DFT results

With PBE, we obtain for tetragonal ZrN (space group I4/mmm, no. 139) (with +3% equibiaxial strain applied parallel to (001)) a density of states within about 0.4 eV of the Fermi level of 0.346 states/eV per atom.
Calculations on monoclinic Nb<sub>2</sub>CN(010) surface (space group C2/m, no. 12) (t<sub>film</sub> = 4.7 Å) with PET-OMat-S (machine-learned potential) yield a surface energy of 2.45 J/m2.